First-principles data

Crystal & System & Functional & Remark & ΔE$_{seg}$,FS from substitutional bulk Ir, minimum-energy site on either fracture surface, negative if bound [eV] \\
\hline
W solute atom at the Σ3 (112) symmetric tilt grain boundary about [1$\bar{1}$0] in fcc Ir & areal solute density 1/0.72 nm⁻² & r2SCAN & not checked against measurements & -0.18 \\